Within DFT (r2SCAN), V2ZnSn2 (Cmce) is found to have a calculated density of 7.55 g/cc, an energy relative to competing phases of 41 meV atom⁻¹, an atomization energy per atom of 3.54 eV/atom and a total DOS at the Fermi energy of 0.34 per eV per atom. Within hybrid DFT (HSE06), TaHf12Sr4TlO32 (R-3) is found to have a calculated VBM–CBM gap of 5.21 eV.